DFT results

Within MACE-MPA-0 (machine-learned potential), AlScGaInO6 (space group Cm) is found to have a shear modulus (Hill average) of 50.78 GPa, a Young's modulus (Hill average) of 135.3 GPa, a highest zone-centre vibration of the computed cell of 717.4 cm⁻¹, a Poisson's ratio (Hill average) of 0.332, a longitudinal speed of sound in a polycrystal of 6.364 km/s and a transverse speed of sound in a polycrystal of 3.189 km/s.

Lu3LaN4 (space group Pm-3m) was studied in PET-OMat-S+D3(BJ) (machine-learned potential), where its shear modulus (Hill average) equals 117.5 GPa, its Young's modulus (Hill average) equals 286.0 GPa, its highest zone-centre vibration of the computed cell equals 454.6 cm⁻¹, its Poisson's ratio (Hill average) equals 0.217, its longitudinal speed of sound in a polycrystal equals 5.612 km/s and its transverse speed of sound in a polycrystal equals 3.375 km/s.

Within DFT-PBE, Na2BrF (space group P4/mmm) is found to have a shear modulus (Hill average) of 14.92 GPa, a Young's modulus (Hill average) of 37.30 GPa, an energy of mixing from NaF and NaBr in the Fm-3m structure of 194.3 meV/atom, a Poisson's ratio (Hill average) of 0.250, a longitudinal speed of sound in a polycrystal of 4.002 km/s and a transverse speed of sound in a polycrystal of 2.309 km/s.

Within WC, AgGaTe2 (space group I-42d) is found to have a shear modulus (Hill average) of 15.59 GPa, a Young's modulus (Hill average) of 42.52 GPa, an elastic constant C11 of 67.24 GPa, an elastic constant C12 of 47.74 GPa, an elastic constant C13 of 44.50 GPa and an elastic constant C33 of 61.29 GPa.